Calculated properties

Formula  Case  Theory  Remark  Result
glassy Si0.58H0.17N0.15O0.1 (2.235 g/cc)  -  r2SCAN+rVV10  a learned potential made the glass  harmonic heat capacity (100 K) 0.277 J/(g K); harmonic heat capacity (150 K) 0.445 J/(g K); harmonic heat capacity (200 K) 0.584 J/(g K); harmonic heat capacity (250 K) 0.694 J/(g K); harmonic heat capacity (300 K) 0.781 J/(g K); harmonic heat capacity (400 K) 0.904 J/(g K)
glassy Zr0.47La0.28Y0.25O1.73  -  r2SCAN+rVV10  a learned potential made the glass; this method failed its lab check; its conductivities tend to be low  Allen-Feldman thermal conductivity at 300 K 0.852 W/(m K); thermal diffusivity at 300 K 0.364 mm²/s
glassy In0.71Al0.22Zn0.07O1.46  -  r2SCAN+rVV10  a learned potential made the glass  harmonic heat capacity (100 K) 0.174 J/(g K); harmonic heat capacity (150 K) 0.257 J/(g K); harmonic heat capacity (200 K) 0.323 J/(g K); harmonic heat capacity (250 K) 0.371 J/(g K); harmonic heat capacity (300 K) 0.407 J/(g K); harmonic heat capacity (400 K) 0.452 J/(g K)
glassy silicon aluminum yttrium oxynitride (Si0.81Al0.12Y0.07O0.487N0.945)  -  r2SCAN+rVV10  a learned potential made the glass  mean Born charge (Al) 2.77 e; mean Born charge (N) -2.36 e; mean Born charge (O) -2.02 e; mean Born charge (Si) 3.23 e; mean Born charge (Y) 3.69 e
glassy GaInSnOx (Ga:In:Sn = 46:35:19)  -  r2SCAN+rVV10  a learned potential made the glass  Cahill-Pohl minimum thermal conductivity at 300 K 0.96 W/(m K); Cahill-Pohl minimum thermal conductivity at high temperature 1.1 W/(m K); longitudinal speed of sound 5.25 km/s; transverse speed of sound 2.67 km/s
amorphous Si81Sr19 oxynitride with 56% N  -  r2SCAN+rVV10  a learned potential made the glass; this method failed its lab check; its conductivities tend to be low  Allen-Feldman thermal conductivity at 300 K 0.890 W/(m K); thermal diffusivity at 300 K 0.465 mm²/s
amorphous Zr2Al2O7  Al vacancy, mean over sites  hybrid DFT (HSE06)  this method failed its lab check; a learned potential made the glass  transition level above valence band (-1/-2) 2.09 eV; transition level below conduction band (-1/-2) 3.19 eV; transition level above valence band (-2/-3) 1.78 eV; transition level below conduction band (-2/-3) 3.50 eV; transition level above valence band (-1/-3) 1.93 eV; transition level below conduction band (-1/-3) 3.34 eV
amorphous As11Te50Se39  -  r2SCAN+rVV10  a learned potential made the glass  density 5.22 g/cm³